When monoclinic Sc2Al3Ge2 (space group C2/m) is calculated with BEEF-vdW, the V/N is 17.9 Å3/atom.
We ran GGA-PBEsol on the (101) surface plane of tetragonal HfTa4Nb5 (space group P4/mmm) (9.7 Å thick) and found that its electronic density of states near the Fermi level (within about 0.2 eV) is 1.192 states/eV per atom.
We ran GGA-PBEsol on monoclinic Ge8Sn4SeSTe10 (space group Cm) and found that its V/N is 26.9 Å3/atom.
We ran GGA-PBEsol on the (11-20) surface of Ca2Cu2PAs (space group P-6m2) (6.1 Å film) and found that its ionization potential is 4.16 eV.
We ran SevenNet-l3i5 (machine-learned potential) on Sn substituting for In in Pt8In2P (space group Cmmm) (1 in 6) and found that its substitution energy E_sub is 0.05 eV.
We ran HSE on Cl substituting for O in Ca3BSbO3 (space group P63/mmc) (1 in 18) and found that its computed maximum gap around the Fermi energy is 2.725 eV and its computed ε(lowest unoccupied) − ε(highest occupied) is 0.000 eV.
When Nb_Ge in tetragonal germanium diselenide (GeSe2) (space group I-42d) (1 of 10 replaced) is calculated with r²SCAN, the net spin magnetic moment per cell is 1 μ_B and the largest atomic spin magnetic moment is 0.577 μ_B.
When trigonal ordered Hf0.5Zr0.5S0.5Se1.5 (space group P3m1) is calculated with MGGAC, the computed maximum gap around the Fermi energy is 0.945 eV and the computed ε(lowest unoccupied) − ε(highest occupied) is 0.945 eV.
When Si substituting for Ga in Ga2SSe2 (space group I41md) (1 in 12) is calculated with r²SCAN, the cell parameter a is 7.049 Å, the unit-cell parameter c is 11.14 Å, the average bond length at the dopant site (4 nearest neighbors) is 2.250 Å and the relative change in volume per atom is 0.026 %.
We ran r²SCAN on neutral Pd_Sr in rhombohedral BaSrMgPd (space group R3m) (28-atom simulation cell) and found that its average outward breathing displacement of the defect's nearest neighbours is -0.044 Å and its largest displacement of a host atom is 0.255 Å.
We ran HSE on orthorhombic Sc8AsP5S2 (space group Immm) and found that its computed E_gap is 0.00 eV.
When trigonal Zr2TaC2N (space group P3m1) is calculated with r2SCAN+SOC, the computed E_gap is 0.00 eV.
We ran HSE12s on the (100) surface of Ga3Al2N2P3 (space group I-4m2) (7.2 Å film) (remark: doubtful: the cells may differ in a second way, such as a distortion that only some of them made, so their differences needn't come from the stated change) and found that its computed E_gap is 1.31 eV.
We ran r²SCAN on monoclinic HCuTlSO5 (space group P2_1/m) (remark: doubtful: two programs disagree under PBEsol) and found that its computed ε(lowest unoccupied) − ε(highest occupied) is 1.441 eV.
When monoclinic Ti2NbGe (space group P2_1/m) is calculated with r²SCAN, the ΔHf is -0.40 eV/atom.
We ran DFT-LDA on the (11-20) surface plane of hexagonal Ru7Co (space group P-6m2) (6.7 Å thick) and found that its electronic density of states near the Fermi level (within about 0.2 eV) is 1.450 states/eV per atom, its spin polarisation of the electronic states near the Fermi level is -6.17 % and its largest atomic spin magnetic moment is 1.429 μ_B.
When the (100) surface plane of orthorhombic Ti2VO6 (space group Pnnm) (7.0 Å thick) is calculated with r²SCAN, the γ_surf is 0.99 J m-2.
We ran HSE on rhombohedral Y3In3TiS8 (space group R-3m) and found that its computed maximum gap around the Fermi energy is 0.459 eV and its computed ε(lowest unoccupied) − ε(highest occupied) is 0.459 eV.
When the (001) surface plane of tetragonal LaZrAs (space group P4/nmm) (8.2 Å thick) is calculated with r²SCAN, the γ_surf is 0.67 J m-2.
We ran r²SCAN on Fe3Pt4Ni2 (space group C2/m) and found that its electronic density of states near the Fermi level (within about 0.2 eV) is 0.600 states/eV per atom, its spin polarisation of the electronic states near the Fermi level is -56.96 % and its largest atomic spin magnetic moment is 3.383 μ_B.
We ran r²SCAN on orthorhombic Mg2LaPt2 (space group Fmmm) and found that its computed E_gap is 0.00 eV.
When the (11-20) surface of PtFeO2 (space group R-3m) (6.9 Å film) is calculated with GGA-PBEsol, the net magnetization is 0.50 Bohr magnetons per atom.
When tetragonal BaSiN2 (space group I-42d) is calculated with GGA-PBEsol, the strong optical absorption onset E_onset at 10 μm⁻¹ is 2.839 eV, the optical reflectivity at a wavelength of 589 nm is 21.67 %, the refractive index n (λ = 589 nm) is 2.742, the extinction coefficient at 589 nm is 0.000, the refractive index n (λ = 193 nm) is 2.378 and the extinction coefficient at 193 nm is 1.542.
We ran HSE12s on neutral V_Sc (next to 6 N) in trigonal Sc3SnCN (space group P-3m1) (36-atom simulation cell) (remark: doubtful) and found that its electronic density of states near the Fermi level (within about 0.4 eV) is 0.254 states/eV per atom.
We ran rVV10 on a sheet of Sb2Te3 (space group P-3m1) (1 layer) and found that its ionization potential is 5.19 eV.
When the (101) surface of V2MnRu3 (space group P4/mmm) (8.5 Å film) is calculated with r²SCAN (remark: not the ground state), the mean nearest-neighbor separation is 2.497 Å, the separation of the film's two opposite outermost atomic planes is 7.406 Å and the minimum interatomic distance is 2.303 Å.
When HfTiS2Se2 (space group C2/m) is calculated with r2SCAN+D3(BJ), the V/N is 22.2 Å3/atom.
We ran HSE on trigonal Au4Ga3Sn3 (space group P3m1) and found that its electronic density of states near the Fermi level (within about 0.4 eV) is 0.298 states/eV per atom.
When tetragonal LaTa2Ge2C (space group P4/mmm) is calculated with r²SCAN, the electronic density of states near the Fermi level (within about 0.4 eV) is 0.515 states/eV per atom.
When Sb substituting for Se in a sheet of Sn2S3Se (1 in 6) is calculated with HSE (remark: doubtful: it includes the strain energy of another functional's geometry), the substitution energy E_sub is 2.22 eV.
When the (001) surface plane of tetragonal CaPt4Ge2 (space group P4_2/mnm) (7.9 Å thick) is calculated with r²SCAN, the mean nearest-neighbor separation is 2.537 Å, the separation of the film's two opposite outermost atomic planes is 6.346 Å and the minimum interatomic distance is 2.432 Å.
We ran GGA-PBEsol on orthorhombic ScIrGa (space group Pnma) and found that its computed E_gap is 0.00 eV.